DFT results

Within r2SCAN, an O atom (bonded to 1 In and 2 Ga; 3.39 Å from the defect) at an O vacancy (charge +2; the missing O was bonded to 2 In and 2 Ga; nearest metals Ga at 1.7 Å, Ga at 2.2 Å, In at 2.5 Å, In at 2.9 Å and Ga at 3.1 Å) in indium gallium oxide (amorphous, 1 In per 5 Ga) (remark: such values missed their lab check; a learned potential made the glass; includes a lasting rearrangement of the glass; the sign means little, as η is near 1) is found to have a ¹⁷O quadrupolar coupling constant C_Q of 3.27 MHz and a quadrupole asymmetry parameter η of 0.92.